First-principles data

DFT-PBE predicts that a sheet of CoTe2 (P-3m1) (1 layer) has a DOS near E$_F$ (about ±0.2 eV) of 0.679 states/eV per atom.